DFT results

We ran r²SCAN on orthorhombic HfLa2Pt4Sc2Zr (C222) and found that its DOS within ~0.2 eV of EF is 0.771 states/eV per atom.

We ran r²SCAN on Pb3Zn4Se7 (Cm) and found that its calculated direct gap Eg,dir is 1.352 eV.

We ran HSE06 on trigonal Al2BiLaO6 (P-3m1) and found that its calculated VBM–CBM gap is 3.31 eV.

We ran vdW-DF3-opt1 on cubic BiO6Pb2Sc (Fm-3m) and found that its cell volume per atom is 14.2 Å3/atom.

We ran r²SCAN on monoclinic C2N2SSc8Se3 (C2/m) ((001) in-plane biaxial strain of -4.5%) and found that its unit cell dimension a is 11.45 Å, its unit cell dimension b is 6.614 Å, its length of lattice vector c is 7.265 Å, its density is 4.830 g/cm^3, its average distance from each atom to its closest neighbor is 2.362 Å and its shortest bond length from N to its first coordination sphere is 2.263 Å.

When α-elemental boron (R-3m) (+0.8% axial strain in the [11-20] direction) is calculated with HSE03 (remark: doubtful), the CBM effective mass is 1.22 mₑ. In experiments on unstrained B (β-rhombohedral, R-3m), the electron mass is 4.5 m_e.

When tetragonal Co3YZr2 (P4/mmm) is calculated with EV93, the spin polarization near the Fermi level is 43.09 %.

When monoclinic Ca2N3Nb (C2/c) ((010) in-plane biaxial strain of -3%) is calculated with r²SCAN, the longest Nb–neighbour distance in the first coordination sphere is 2.007 Å and the strain along the (010) plane normal is 2.115 %.

When orthorhombic Al5Co6Si (Cmmm) is calculated with BLYP, the calculated VBM–CBM gap is 0.00 eV.

When tetragonal CoFeIn (I4mm) is calculated with HSE06, the DOS within ~0.2 eV of EF is 0.340 states/eV per atom, the spin polarization near the Fermi level is -46.42 % and the largest local magnetic moment (spin contribution) is 3.167 μ_B.

We ran TASK on β-dialuminium titanium pentaoxide and found that its hole eff. mass (directional harmonic avg.) is 1.077 mₑ.

We ran SG4 on Ba2SnO4 (Fddd) and found that its Debye temperature (elastic) is 236.2 K.